Computed values

A surface Co atom (bonded to 7 Si, and to Si of the adsorbate; 0.4 Å below the adsorbate-free surface's top heavy atom) beside reacted Si2Cl6 (split into Cl5Si2 (on Co) and Cl (on Co and Si)) on Si-terminated bare CoSi2(111) surface (outermost trilayer Si-Co-Si) (θ = 0.91 nm⁻²) was studied in r2SCAN+rVV10 (remark: other products may be lower), where its shortest Co–Si bond equals 2.22 Å, its maximum Co–Si bond length equals 2.51 Å and its cobalt–silicon bond distance to the adsorbate equals 2.30 Å.